gamma-Ge3N4 (Fd-3m)
functional: PBE+D3
computed smallest direct gap: 1.854 eV

Fe4Co3Pd (P4/mmm)
functional: AM05
net magnetic moment: 2.1 μB per atom

ordered Sn0.5Si0.5O2 (C2), +0.8% axial strain in the [010] direction
functional: DFT-PBEsol
energy relative to the unstrained cell: 0.067 meV/atom
uniaxial stress, positive in tension: 0.212 GPa

HfZr2NbO8 (P-4m2)
functional: DFT (LDA)
remark: doubtful: the average over energy may be far from the value at the Fermi level itself, and can even change the other way
density of states within about 0.4 eV of the Fermi level: 0.257 states/eV per atom

MgGeN2 (R-3m)
functional: PET-OMat-S+D3(BJ) (machine-learned potential)
remark: without LO-TO splitting
highest zone-center phonon frequency: 692 cm⁻¹

Mg2AsI (R3m), biaxially strained by +3% in the (0001) plane, cell otherwise fixed
functional: PET-OMAD-S (machine-learned potential)
lowest optical phonon at the zone centre (negative if imaginary): 39.31 cm⁻¹

Zn2SnGeO6 (R3)
functional: DFT-PBEsol
mean electron effective mass: 0.20 electron masses

Sn3S4Se2 (P3m1), +1.2% biaxial strain in the (0001) plane
functional: DFT (LDA)
computed smallest direct gap: 0.875 eV

ordered Ge1.5Si1.5N4 (C2), (010)-plane biaxial strain: +2%
functional: DFT-PBEsol
longest distance from N to its first shell of neighbours: 1.880 Å
strain normal to the (010) plane: -2.164 %

MnFe3 (Cmmm)
functional: DFT-PBE
density of states within about 0.2 eV of the Fermi level: 1.652 states/eV per atom
mean Fermi velocity: 2.960 10⁵ m/s

CdHgBr2I2 (P-4m2), (001)-plane biaxial strain: -1.5%
functional: HSE06@PBE
computed band gap: 2.1 eV

HfZr2CN2 (C2/c)
functional: DFT-PBE
formation energy: -1.5 eV per atom

TaW (R-3m)
functional: DFT-PBE
density: 17.22 g/cm³
mean distance to the nearest neighbour: 2.793 Å
lattice constant a: 3.066 Å
lattice constant c: 12.96 Å
shortest distance from W to another atom: 2.793 Å

BAl3As3Sb (Ima2)
functional: PBE+D3(BJ)
volume: 22 Å³ per atom

TaVMoO8 (Cm), (100)-plane biaxial strain: -3%
functional: DFT-r2SCAN
hole mass (harmonic mean over directions): 2.143 m_e
energy relative to the unstrained cell: 21.94 meV/atom
mean in-plane stress, positive in tension: -9.029 GPa

Pb6C5Ge (P3m1)
functional: revPBE
density of states within about 0.4 eV of the Fermi level: 0.184 states/eV per atom